First-principles data

* sinoite (disilicon dinitride oxide), lithium at an interstitial site, in the lowest-energy configuration along its migration path: DFT-HSE06 (remark: not checked against measurements) lowest diagonal component of the elastic dipole tensor in its principal axes, for charge state +1 and a Fermi level at the valence band edge (positive if it swells the crystal) -6.8 eV, median eigenvalue of P<sub>ij</sub> for q = +1 and E<sub>F</sub> = E<sub>v</sub> (positive = lattice expansion) -6.1 eV, highest principal component of the elastic dipole tensor, P<sub>max</sub> (charge state +1, Fermi level at the valence band maximum, positive for expansion of the host) -5.5 eV
* HfO2 (space group Pca21), C on O's site next to interstitial H, in its lowest form at each charge: DFT-r2SCAN (remark: not checked against measurements) lowest diagonal component of the elastic dipole tensor in its principal axes, for charge state -3 and a Fermi level at the valence band edge (positive if it swells the crystal) 8.0 eV, median eigenvalue of P<sub>ij</sub> for q = -3 and E<sub>F</sub> = E<sub>v</sub> (positive = lattice expansion) 17.9 eV, highest principal component of the elastic dipole tensor, P<sub>max</sub> (charge state -3, Fermi level at the valence band maximum, positive for expansion of the host) 25.9 eV
* wurtzite AlN (space group P63mc), Zn on Al's site, in its lowest form at each charge: DFT-r2SCAN (remark: not checked against measurements) P<sub>min</sub> (q = 0), lowest principal value of the elastic dipole tensor P<sub>ij</sub> (P > 0 for expansion) 0.9 eV, middle principal value of the elastic dipole tensor P<sub>ij</sub> at q = 0 (positive = expands the crystal) 6.5 eV, elastic dipole tensor, max. principal value (q = 0, > 0 for expansion) 6.5 eV
* CuAu-I ordered InGaAs<sub>2</sub>, boron at an interstitial site, alloy with ordered site occupancies, in the most stable geometry found along its diffusion pathway: DFT-HSE06 (remark: not checked against measurements) lowest diagonal component of the elastic dipole tensor in its principal axes, for charge state +1 and a Fermi level at the valence band edge (positive if it swells the crystal) -0.3 eV, median eigenvalue of P<sub>ij</sub> for q = +1 and E<sub>F</sub> = E<sub>v</sub> (positive = lattice expansion) 6.7 eV, highest principal component of the elastic dipole tensor, P<sub>max</sub> (charge state +1, Fermi level at the valence band maximum, positive for expansion of the host) 16.2 eV
* beta-silicon nitride, substitutional carbon impurity at the nitrogen site adjacent to hydrogen at an interstitial site, charge-state-specific ground-state geometry: DFT-HSE06 (remark: not checked against measurements) P<sub>min</sub> (q = 0), lowest principal value of the elastic dipole tensor P<sub>ij</sub> (P > 0 for expansion) 2.7 eV, middle principal value of the elastic dipole tensor P<sub>ij</sub> at q = 0 (positive = expands the crystal) 7.7 eV, elastic dipole tensor, max. principal value (q = 0, > 0 for expansion) 10.1 eV
* diamond cubic silicon, aluminum on a lattice site adjacent to arsenic on a lattice site, charge-state-specific ground-state geometry: DFT-HSE06 P<sub>min</sub> (q = 0), lowest principal value of the elastic dipole tensor P<sub>ij</sub> (P > 0 for expansion) 3.9 eV, middle principal value of the elastic dipole tensor P<sub>ij</sub> at q = 0 (positive = expands the crystal) 4.5 eV, elastic dipole tensor, max. principal value (q = 0, > 0 for expansion) 4.5 eV
* rock-salt TiC (space group Fm-3m), interstitial H, in the lowest form on its migration path: DFT-PBEsol (remark: a doubtful electronic state; not checked against measurements) P<sub>min</sub>, lowest principal value of the elastic dipole tensor P<sub>ij</sub> (P > 0 for expansion) 2.0 eV, intermediate eigenvalue of the elastic dipole tensor (positive for lattice expansion) 5.3 eV, highest principal component of the elastic dipole tensor, P<sub>max</sub> (positive for expansion of the host) 5.3 eV
* rutile germanium dioxide, fluorine at an interstitial site, in the lowest-energy configuration along its migration path: DFT-PBEsol (remark: a rival form or path lies close; not checked against measurements) lowest diagonal component of the elastic dipole tensor in its principal axes, for charge state +1 and a Fermi level at the valence band edge (positive if it swells the crystal) 10.4 eV, median eigenvalue of P<sub>ij</sub> for q = +1 and E<sub>F</sub> = E<sub>v</sub> (positive = lattice expansion) 14.4 eV, highest principal component of the elastic dipole tensor, P<sub>max</sub> (charge state +1, Fermi level at the valence band maximum, positive for expansion of the host) 23.2 eV
* baddeleyite (zirconia), substitutional technetium impurity at the zirconium site, charge-state-specific ground-state geometry: DD-r2SCAN (remark: the supercell may bias an open shell's anisotropy; not checked against measurements) lowest diagonal component of the elastic dipole tensor in its principal axes, for charge state -1 and a Fermi level at the valence band edge (positive if it swells the crystal) -5.8 eV, median eigenvalue of P<sub>ij</sub> for q = -1 and E<sub>F</sub> = E<sub>v</sub> (positive = lattice expansion) 1.0 eV, highest principal component of the elastic dipole tensor, P<sub>max</sub> (charge state -1, Fermi level at the valence band maximum, positive for expansion of the host) 5.3 eV
* 3C-silicon carbide, substitutional oxygen impurity at the carbon site adjacent to a substitutional phosphorus impurity at the silicon site, charge-state-specific ground-state geometry: DD-r2SCAN (remark: the pair may not be bound; not checked against measurements) lowest diagonal component of the elastic dipole tensor in its principal axes, for charge state +2 and a Fermi level at the valence band edge (positive if it swells the crystal) -8.1 eV, median eigenvalue of P<sub>ij</sub> for q = +2 and E<sub>F</sub> = E<sub>v</sub> (positive = lattice expansion) -8.1 eV, highest principal component of the elastic dipole tensor, P<sub>max</sub> (charge state +2, Fermi level at the valence band maximum, positive for expansion of the host) 13.8 eV
* α-alumina (space group R-3c), substitutional chlorine impurity at the oxygen site adjacent to hydrogen at an interstitial site, charge-state-specific ground-state geometry: DD-r2SCAN (remark: not checked against measurements) P<sub>min</sub> (q = 0), lowest principal value of the elastic dipole tensor P<sub>ij</sub> (P > 0 for expansion) 16.1 eV, middle principal value of the elastic dipole tensor P<sub>ij</sub> at q = 0 (positive = expands the crystal) 30.2 eV, elastic dipole tensor, max. principal value (q = 0, > 0 for expansion) 37.9 eV
* C54 titanium disilicide (space group Fddd), substitutional niobium impurity at the titanium site adjacent to a titanium monovacancy, in the lowest-energy configuration along its migration path: DFT-PBEsol (remark: a rival form or path lies close; not checked against measurements) P<sub>min</sub>, lowest principal value of the elastic dipole tensor P<sub>ij</sub> (P > 0 for expansion) -3.6 eV, intermediate eigenvalue of the elastic dipole tensor (positive for lattice expansion) -0.8 eV, highest principal component of the elastic dipole tensor, P<sub>max</sub> (positive for expansion of the host) -0.7 eV
* α-quartz silica (space group P3<sub>2</sub>21), palladium at an interstitial site, in the lowest-energy configuration along its migration path: DFT-r2SCAN (remark: a rival form or path lies close; the supercell may bias an open shell's anisotropy; not checked against measurements) lowest diagonal component of the elastic dipole tensor in its principal axes, for charge state +1 and a Fermi level at the valence band edge (positive if it swells the crystal) 1.0 eV, median eigenvalue of P<sub>ij</sub> for q = +1 and E<sub>F</sub> = E<sub>v</sub> (positive = lattice expansion) 2.1 eV, highest principal component of the elastic dipole tensor, P<sub>max</sub> (charge state +1, Fermi level at the valence band maximum, positive for expansion of the host) 6.2 eV
* beta-Ga2O3 (space group C2/m), F on O's site next to Li on Ga's site, in its lowest form at each charge: DD-r2SCAN (remark: not checked against measurements) lowest diagonal component of the elastic dipole tensor in its principal axes, for charge state -1 and a Fermi level at the valence band edge (positive if it swells the crystal) -0.1 eV, median eigenvalue of P<sub>ij</sub> for q = -1 and E<sub>F</sub> = E<sub>v</sub> (positive = lattice expansion) 0.5 eV, highest principal component of the elastic dipole tensor, P<sub>max</sub> (charge state -1, Fermi level at the valence band maximum, positive for expansion of the host) 0.8 eV
* wurtzite gallium nitride (space group P6<sub>3</sub>mc), substitutional potassium impurity at the gallium site, charge-state-specific ground-state geometry: DFT-r2SCAN (remark: the spin is unsure; not checked against measurements) P<sub>min</sub> (q = 0), lowest principal value of the elastic dipole tensor P<sub>ij</sub> (P > 0 for expansion) 16.7 eV, middle principal value of the elastic dipole tensor P<sub>ij</sub> at q = 0 (positive = expands the crystal) 18.8 eV, elastic dipole tensor, max. principal value (q = 0, > 0 for expansion) 18.8 eV
* cubic diamond (carbon), iridium on a lattice site, charge-state-specific ground-state geometry: DFT-r2SCAN lowest diagonal component of the elastic dipole tensor in its principal axes, for charge state -1 and a Fermi level at the valence band edge (positive if it swells the crystal) 36.3 eV, median eigenvalue of P<sub>ij</sub> for q = -1 and E<sub>F</sub> = E<sub>v</sub> (positive = lattice expansion) 36.3 eV, highest principal component of the elastic dipole tensor, P<sub>max</sub> (charge state -1, Fermi level at the valence band maximum, positive for expansion of the host) 51.0 eV
* WC-type tantalum nitride, substitutional fluorine impurity at the nitrogen site: DFT-r2SCAN (remark: not checked against measurements) P<sub>min</sub>, lowest principal value of the elastic dipole tensor P<sub>ij</sub> (P > 0 for expansion) 3.9 eV, intermediate eigenvalue of the elastic dipole tensor (positive for lattice expansion) 3.9 eV, highest principal component of the elastic dipole tensor, P<sub>max</sub> (positive for expansion of the host) 13.8 eV
* IGZO (space group P2/m), fluorine at an interstitial site, cation-ordered structure, lowest-energy configuration for each charge state: DFT-HSE06 (remark: the supercell may bias an open shell's anisotropy; not checked against measurements) P<sub>min</sub> (q = 0), lowest principal value of the elastic dipole tensor P<sub>ij</sub> (P > 0 for expansion) 8.0 eV, middle principal value of the elastic dipole tensor P<sub>ij</sub> at q = 0 (positive = expands the crystal) 14.0 eV, elastic dipole tensor, max. principal value (q = 0, > 0 for expansion) 15.0 eV
* hcp titanium, boron at an interstitial site, in the lowest-energy configuration along its migration path: DFT-PBEsol (remark: this method missed its lab check) P<sub>min</sub>, lowest principal value of the elastic dipole tensor P<sub>ij</sub> (P > 0 for expansion) 6.1 eV, intermediate eigenvalue of the elastic dipole tensor (positive for lattice expansion) 6.1 eV, highest principal component of the elastic dipole tensor, P<sub>max</sub> (positive for expansion of the host) 9.5 eV
* tetragonal rutile tin dioxide, substitutional nitrogen impurity at the oxygen site, charge-state-specific ground-state geometry: DD-r2SCAN (remark: not checked against measurements) lowest diagonal component of the elastic dipole tensor in its principal axes, for charge state -1 and a Fermi level at the valence band edge (positive if it swells the crystal) 3.4 eV, median eigenvalue of P<sub>ij</sub> for q = -1 and E<sub>F</sub> = E<sub>v</sub> (positive = lattice expansion) 5.3 eV, highest principal component of the elastic dipole tensor, P<sub>max</sub> (charge state -1, Fermi level at the valence band maximum, positive for expansion of the host) 6.2 eV
* bixbyite indium oxide, substitutional rhenium impurity at the indium site, charge-state-specific ground-state geometry: DFT-HSE06 (remark: the supercell may bias an open shell's anisotropy; not checked against measurements) lowest diagonal component of the elastic dipole tensor in its principal axes, for charge state +1 and a Fermi level at the valence band edge (positive if it swells the crystal) -4.5 eV, median eigenvalue of P<sub>ij</sub> for q = +1 and E<sub>F</sub> = E<sub>v</sub> (positive = lattice expansion) -4.5 eV, highest principal component of the elastic dipole tensor, P<sub>max</sub> (charge state +1, Fermi level at the valence band maximum, positive for expansion of the host) -4.2 eV
* zinc-blende SiGe, substitutional boron impurity at the silicon site adjacent to a silicon monovacancy, atomically ordered alloy, global-minimum geometry for each charge state q: DD-r2SCAN (remark: the spin is unsure; the pair may not be bound; not checked against measurements) lowest diagonal component of the elastic dipole tensor in its principal axes, for charge state -2 and a Fermi level at the valence band edge (positive if it swells the crystal) -16.6 eV, median eigenvalue of P<sub>ij</sub> for q = -2 and E<sub>F</sub> = E<sub>v</sub> (positive = lattice expansion) -15.1 eV, highest principal component of the elastic dipole tensor, P<sub>max</sub> (charge state -2, Fermi level at the valence band maximum, positive for expansion of the host) -10.5 eV
* HfZrO4 (space group Pc), vacancy of O next to a vacancy of O, an ordered alloy, in its lowest form at each charge: DFT-HSE06 (remark: not checked against measurements) lowest diagonal component of the elastic dipole tensor in its principal axes, for charge state +2 and a Fermi level at the valence band edge (positive if it swells the crystal) -8.2 eV, median eigenvalue of P<sub>ij</sub> for q = +2 and E<sub>F</sub> = E<sub>v</sub> (positive = lattice expansion) -1.9 eV, highest principal component of the elastic dipole tensor, P<sub>max</sub> (charge state +2, Fermi level at the valence band maximum, positive for expansion of the host) 1.5 eV
* HfSiO4 (space group I41/amd), Sn on Hf's site, in its lowest form at each charge: DFT-r2SCAN (remark: not checked against measurements) lowest diagonal component of the elastic dipole tensor in its principal axes, for charge state -2 and a Fermi level at the valence band edge (positive if it swells the crystal) 26.5 eV, median eigenvalue of P<sub>ij</sub> for q = -2 and E<sub>F</sub> = E<sub>v</sub> (positive = lattice expansion) 26.5 eV, highest principal component of the elastic dipole tensor, P<sub>max</sub> (charge state -2, Fermi level at the valence band maximum, positive for expansion of the host) 29.3 eV